DFT results

When NpAu2Si2 (space group I4/mmm) is calculated with GGA-PBEsol, the density of states within about 0.2 eV of the Fermi level is 1.702 states/eV per atom, the spin polarisation near the Fermi level is 85.20 % and the largest spin moment on one atom is 3.754 μB.
When NiAu (space group Pm-3m) (on the lattice of PdAu) is calculated with TPSS, the density of states within about 0.2 eV of the Fermi level is 1.369 states/eV per atom, the mean Fermi velocity is 2.324 10⁵ m/s, the spin polarisation near the Fermi level is -69.29 % and the largest spin moment on one atom is 0.395 μB.
When IrCuO4 (space group Cmmm) is calculated with r2SCAN+rVV10, the density of states within about 0.2 eV of the Fermi level is 0.428 states/eV per atom, the spin polarisation near the Fermi level is 21.71 % and the largest spin moment on one atom is 0.670 μB.
We ran HSE on Zr5Ge (space group P-62m) and found that its density of states within about 0.2 eV of the Fermi level is 0.709 states/eV per atom.
We ran r²SCAN on PtZn8 (space group I4/mmm) (on the lattice of PtAu8) and found that its density of states within about 0.2 eV of the Fermi level is 0.334 states/eV per atom, its elastic constant C11 is -23.20 GPa, its elastic constant C12 is 76.96 GPa, its elastic constant C13 is 7.28 GPa, its elastic constant C33 is 40.65 GPa and its elastic constant C44 is -55.14 GPa.
When Co3Ru7 (space group C2/m) (on the lattice of Co3Ni7) is calculated with r²SCAN, the density of states within about 0.2 eV of the Fermi level is 0.773 states/eV per atom.
We ran GGA-PBEsol on Ru2Al3 (space group I4/mmm) (at 7.5 GPa) and found that its density of states within about 0.2 eV of the Fermi level is 0.254 states/eV per atom.
We ran r²SCAN on Mo3Ir2 (space group P4/mmm) and found that its density of states within about 0.2 eV of the Fermi level is 0.473 states/eV per atom.
We ran GGA-PBEsol on La2Au6In (space group Fm-3m) (on the lattice of Sr2Au6In) (remark: doubtful) and found that its density of states within about 0.2 eV of the Fermi level is 0.562 states/eV per atom.
When Mo5Sn (space group Cmmm) is calculated with r²SCAN, the density of states within about 0.2 eV of the Fermi level is 0.871 states/eV per atom.
We ran WC on Ti5Ga2N3 (space group R-3m) (at 2 GPa) and found that its density of states within about 0.2 eV of the Fermi level is 0.514 states/eV per atom.
When Cr4NiGaC2 (space group P-6m2) (+1.5% uniaxial strain along [11-20], other dimensions held) is calculated with GGA-PBEsol, the density of states within about 0.2 eV of the Fermi level is 1.031 states/eV per atom, the energy relative to the unstrained cell is 2.617 meV/atom and the uniaxial stress, positive in tension is 5.416 GPa.